First-principles data

Within r2SCAN, an In atom (bonded to 6 O; 3.59 Å from the defect) at interstitial H (charge -1; as H on metal; nearest metals Zn at 1.6 Å, In at 1.8 Å, Ga at 2.5 Å, Zn at 3.0 Å and In at 3.2 Å) in amorphous InGaZnO4 (cooled at 270 K/ps) (remark: such values missed their lab check, which had only other elements; a learned potential made the glass; usually not the lowest form at this charge) is found to have a quadrupole coupling C_Q of ¹¹⁵In of -250 MHz and a field-gradient asymmetry η of 0.30.
Within r2SCAN on HSE06 geometries, the Sb–vacancy pair (E center) in Si (charge -2, spin 1/2, about D3d symmetry, nucleus: Sb with 6 Si at 2.82 to 2.83 Å, part of the defect, 2.82 Å from the atom with the most spin) (remark: probably depends on the cell's size; sensitive to the k-mesh; the isotropic part lacks core polarization; in a test radical the isotropic part was over 25% off the all-electron value) is found to have an isotropic ¹²¹Sb hyperfine coupling a of 4831 MHz and an axial ¹²¹Sb hyperfine coupling b (A∥ = a + 2b) of -8.01 MHz.
CH3NC(CH3)NCH* dissociation into CH3CNCH3* and HCN* on Ru(10-11) was studied in rev-vdW-DF2, where its N-C distance in the transition state (breaking bond) equals 1.92 Å, its magnitude of the transition state's imaginary frequency (rigid slab) equals 396 cm-1, its net Bader charge on the adsorbate in the transition state equals -1.01 e and its zero-point correction to the forward barrier equals -0.09 eV.
Within PBEsol ΔSCF on r2SCAN+rVV10 geometries, an O atom (bonded to C, and to Cu of the surface) of intact adsorbed benzaldehyde on bare Cu(111) (coverage 1.14 per nm²) (remark: its lab check passed, but had no case like this) is found to have a core-level O 1s binding energy (from the Fermi level, calibrated to one measured line) of 530.43 eV.
the H dissociation step SiHN(C(CH3)(NCH(CH3)2))(CH(CH3)2)(ad) → SiN(C(CH3)(NCH(CH3)2))(CH(CH3)2)(ad) + H(ad) on the Co/Si-terminated CoSi2(110) slab was studied in harmonic transition-state theory on r2SCAN+rVV10//rev-vdW-DF2 (remark: the same calculation in rev-vdW-DF2 missed its lab check on barriers; the saddle has no imaginary mode on a rigid slab; the surface itself rearranges), where its log10 of the forward rate constant in s⁻¹ (200 °C) equals 5.1, its log10 of the forward rate constant in s⁻¹ (300 °C) equals 6.6, its log10 of the forward rate constant in s⁻¹ (400 °C) equals 7.6 and its log10 of the backward rate constant in s⁻¹ (300 °C, per site at unit coverages) equals 0.6.
SiH3(NEt2) adsorbed on bare NiSi(010), in the setting Pnma, whose b is the shortest axis (molecular adsorption, coverage 0.89 nm⁻²) was studied in rev-vdW-DF2 (remark: may include a relaxation of the slab itself; the thin slab distorts; the surface is metastable, as it has a lower form), where its shortest bond from adsorbate Si to surface Ni equals 2.23 Å.
Within r2SCAN, an O atom (bonded to 1 In and 3 Zn; 3.41 Å from the defect) at an O vacancy (charge 0; the missing O was bonded to 4 Zn; nearest metals Zn at 1.7 Å, Zn at 1.9 Å, Zn at 1.9 Å, Zn at 3.0 Å and In at 3.4 Å) in non-crystalline In–Ga–Zn oxide with [In]:[Ga]:[Zn] = 1:1:4 (remark: such values missed their lab check; a learned potential made the glass; the sign means little, as η is near 1) is found to have a quadrupole coupling C_Q of ¹⁷O of -2.93 MHz and a field-gradient asymmetry η of 0.99.
The etch step (*O)3Si(CH3) + HF(g) + HF(g) → (*O)2SiF(CH3) + *OH + HF(g) (HF breaking the Si-O back bond, with a second HF as the proton's relay) on a-SiO2 with 4.1 Si-CH3 groups/nm² (reaction site: Si, initial bonds to O: 1.62, 1.64 and 1.67 Å, to C: 1.85 Å, bond broken: 1.62 Å, cell area: 1.45 nm²) was studied in HSE06-D3(BJ)//r2SCAN+rVV10 (remark: not checked against measurements; may include the release of crowding strain; one patch of a glass that a learned potential made; one site of one small amorphous model), where its reaction energy (from the separated reactants to the separated products) equals -0.08 eV and its reaction energy (from the separated reactants to the adsorbed products, before desorption) equals -0.42 eV.
Mo incorporated on the Al sublattice in Al7BN8 (Cm) (chemically ordered alloy, 4b site, 4 N neighbors, mean bond length 1.90 Å) was studied in DD-RSH-CAM (remark: less sure for a partly filled d or f shell), where its transition level above valence band (0/-1) equals 4.25 eV, its transition level below conduction band (0/-1) equals 1.66 eV, its transition level above valence band (-1/-2) equals 4.61 eV and its transition level below conduction band (-1/-2) equals 1.30 eV.
the aqueous equilibrium [Hf(OH)6]²⁻ + H3PO4 ⇌ [Hf(HPO4)(OH)4(H2O)]²⁻ + H2O (ligand, in any protonation state: phosphate) was studied in r2SCAN-D4/SMD//B3LYP-D4 with no outer waters (remark: not checked against measurements, and ωB97M-V/SMD's mean absolute error on binding constants is 8.1 log units), where its log10 of the equilibrium constant at 25 °C equals 23.0.
A Mg atom (bonded to 2 C, and to 4 O of the surface) of intact adsorbed MgCp2 on amorphous Al2O3 with 7.2 OH per nm² (coverage 0.90 per nm²) was studied in r2SCAN ΔSCF on r2SCAN+rVV10 geometries (remark: its lab check passed, but had no case like this; one small patch, and a learned potential made the glass; the surface is metastable, as it has a lower form; partly dissociated, with a bond stretched by over 18%; its calibration, in a metal, may not carry over; a bond of the surface opens), where its core-level Mg 2p3/2 binding energy (from the vacuum level of the adsorbate-free surface, calibrated to one measured line) equals 55.49 eV.
Within HSE06, a vacancy of Si in 3C-SiC (F-43m) (3C polytype, charge +1, spin 1/2, about C2v symmetry, nucleus: Si with 4 C at 1.85 to 1.90 Å, 1.85 Å from the atom with the most spin, mean of 6 alike) (remark: a lower, rearranged state exists; the state is in doubt; may be spin-contaminated; the isotropic part lacks core polarization) is found to have an isotropic ²⁹Si hyperfine coupling a of 28.9 MHz and an axial ²⁹Si hyperfine coupling b (A∥ = a + 2b) of 0.89 MHz.
Within ωB97M-V//ωB97X-D3(BJ), the gas-phase dissociative electron attachment e⁻ + BF3(PMe3) → BF2(PMe3) + F⁻ (remark: not checked against measurements) is found to have a thermochemical threshold energy at 0 K of 3.65 eV.
Within r2SCAN+rVV10, the etch step (*Ge)GeH3 + H(g) → *Ge• + GeH4(g) (H• breaking the last Ge-Ge back bond; once the site has reacted with 2 H2) on Si0.5Ge0.5(100)-(2×1) surface, each dimer atom capped by one H (surface unit cell of 1.22 nm²) (remark: not checked against measurements; one random arrangement of the alloy) is found to have a reaction energy (from the separated reactants to the separated products) of -1.42 eV.
thermal ALD of CoAl on Al/Co-terminated CoAl(110) from CoH(PF3)4, then Al(N(CH3)2)3, then H2 (doses: 10 Pa for 2 s then 100 Pa for 10 s then 100 Pa for 10 s, with 5 s purges) was studied in a mean-field microkinetic model on rev-vdW-DF2 (worse than guessing on published processes) (remark: this model missed its lab check; growth from the precursor alone may be false; no growth of CoAl, with solid Co2P favoured; that may be false, as this functional puts deposition too far uphill; not yet steady), where its net Al growth per cycle (300 °C) equals 0.030 atoms/nm² and its net Co growth per cycle (300 °C) equals 0.029 atoms/nm².
Within PBEsol + Boltzmann transport with a constant relaxation time, C14 TaCr2 (structure optimized with r2SCAN) (remark: the same calculation in r2SCAN missed its lab check on Hall coefficients for a constant mean free path; the mean Hall coefficient's sign depends on the scattering that is assumed) is found to have an ordinary weak-field Hall coefficient at 295 K (negative if electron-like) (field along a) of 0.435 ×10⁻¹⁰ m³/C, an ordinary weak-field Hall coefficient at 295 K (negative if electron-like) (field along c) of 5.27 ×10⁻¹⁰ m³/C and an ordinary weak-field Hall coefficient at 295 K (negative if electron-like) (averaged over directions) of 2.05 ×10⁻¹⁰ m³/C.
Within r2SCAN, Sr incorporated on the Hf sublattice complexed with N incorporated on the O sublattice in baddeleyite-type HfO2 (charge -1, at a 3-fold site of O, C1 symmetry, local vibrational mode: the only one) (remark: may lie within the host's longitudinal optical band) is found to have a share of the mode's kinetic energy (on the defect's N) of 0.66, a share of the mode's kinetic energy (on an O 1.54 Å from the defect's N) of 0.12 and a share of the mode's kinetic energy (on a nearby O) of 0.06.
Within r2SCAN, Ga0.75Sc0.25N (wurtzite), B content 12.5% of cation sites (unstressed single-domain crystal, disorder represented by a single Ga30Sc12B6N48 quasirandom cell) (remark: not checked against measurements) is found to have a piezoelectric constant e33 of 2.02 C/m², a piezoelectric constant e31 of -0.44 C/m², a piezoelectric constant e15 of -0.17 C/m² and a piezoelectric constant e31,f of a clamped film of -1.39 C/m².
Slip by 1/3[-12-10] on (10-10) in CdSe (P63mc) (between atomic planes 1.25 Å apart, between its closer planes) was studied in PBEsol on r2SCAN geometries (remark: not checked against measurements), where its unstable stacking fault energy (also relaxed sideways) equals 848 mJ/m².
Within HSE06 on r2SCAN geometries, an In atom (neighbours O at 2.08, 2.11, 2.11, 2.11 and 2.35 Å; nearest metal Ga at 3.17 Å; 2.85 Å from the defect) at an O vacancy holding two H (charge +1; as two H on metals; the missing O was bonded to 1 In and 3 Ga; nearest metals Ga at 2.1 Å, Ga at 2.3 Å, In at 2.3 Å, Ga at 2.9 Å and In at 3.6 Å) in amorphous In-Ga-O with In:Ga = 1:5 (remark: a learned potential made the glass; the structure isn't a minimum in HSE06; this form is never the stable one in HSE06) is found to have a net s spin on the atom (in its PAW sphere) of -0.002 electrons, a net p spin on the atom (in its PAW sphere) of -0.002 electrons and a net d spin on the atom (in its PAW sphere) of -0.001 electrons.
Within binary-encounter-Bethe (BEB) theory on Hartree-Fock orbitals with an ωB97M-V threshold, gaseous AlEtCl2 (name: dichloro(ethyl)aluminium) (remark: not checked against measurements) is found to have an electron-impact ionization rate coefficient (Maxwellian electrons, kT = 2 eV) of 2.1e-16 m³/s, an electron-impact ionization rate coefficient (Maxwellian electrons, kT = 3 eV) of 2.2e-15 m³/s, an electron-impact ionization rate coefficient (Maxwellian electrons, kT = 5 eV) of 1.7e-14 m³/s and an electron-impact ionization rate coefficient (Maxwellian electrons, kT = 10 eV) of 9.5e-14 m³/s.
Within PBEsol + Boltzmann transport with a constant mean free path, LuCoC2 (Amm2) (relaxed using the r2SCAN functional, a the shortest axis and c the longest) (remark: the same calculation in r2SCAN missed its lab check; so anisotropic that a polycrystal's value can lie far from the mean) is found to have an apparent carrier density from the size of the mean Hall coefficient at 295 K of 5.82 ×10²² cm⁻³ and a Hall mobility at 295 K per nm of mean free path of 0.562 cm²/(V s).
Within r2SCAN+rVV10, a freestanding ZrO2 membrane with (001) faces and 6 cation layers, derived from the tetragonal P42/nmc polymorph (indices for (a, b, c) = (3.6, 3.6, 5.2) Å, substitutional NH on O sites, 2 per 26 Å² on each side) (remark: not checked against measurements) is found to have a mean bond length of N bound to 4 cations (at the surface) of 2.19 Å, a mean Bader charge of N bound to 4 cations (at the surface) of -1.64 e, a mean bond length of NH2 bound to 2 cations (at the surface) of 2.35 Å, a mean Bader charge of NH2 bound to 2 cations (at the surface) of -0.68 e, a mean bond length of O bound to 2 cations (at the surface) of 2.03 Å and a mean Bader charge of O bound to 2 cations (at the surface) of -1.30 e.
the CH2CHCHCH2/Ir(111) adsorption system was studied in r2SCAN+rVV10//rev-vdW-DF2 (remark: the same calculation in rev-vdW-DF2 missed its lab check), where its adsorption energy (negative if bound) equals -2.83 eV and its formation energy (against CH4(g) and H2(g)) equals 2.51 eV.